Calculated properties

HSE06 on r²SCAN geometries run on amorphous InGaZnO4 cooled from the melt at 3 K/ps, O atom (bonded to 1 Ga and 2 Zn at 1.80 to 1.98 Å), defect-free, quenched sample 7 (remark: such values missed their lab check; a learned potential made the glass) finished: quadrupole coupling C_Q of ¹⁷O = 5.57 MHz